Computed values

formula	space group	theory	result
Ni<sub>6</sub>Zn<sub>2</sub>Ge	P-62m, no. 189	DFT-r2SCAN	interband ε2 (3 eV) 8.6; interband ε2 (5 eV) 8.5
MgIrZnSi	P6<sub>3</sub>mc, no. 186	DFT-r2SCAN	interband ε2 (0.5 eV) 5.9; interband ε2 (0.75 eV) 9.3; interband ε2 (1 eV) 6.3; interband ε2 (1.25 eV) 8.5; interband ε2 (1.5 eV) 12; interband ε2 (2 eV) 12
SrPtSbO6	P312	DFT-r2SCAN	interband ε2 (3 eV) 0.28; interband ε2 (5 eV) 4.7
Mg<sub>2</sub>AuGa	P2<sub>1</sub>/m, no. 11	DFT-r2SCAN	interband ε2 (3 eV) 14; interband ε2 (5 eV) 3.2